Calculated properties

With HSE06 hybrid DFT, we obtain for a Ge dangling bond (backed by two Ge and one O) with added O near the interface of GeO2 on Ge(001) (0.8 Å into the Ge from interface 1) (remark: one site in one model; one charge is only metastable; a lower structure may be missing; the passivant also bonds to other atoms; includes a wider rearrangement of the stack; its depth differs with its charge; this method missed its lab check) an E(0/-1) − EV, with EV of Ge of -0.03 eV.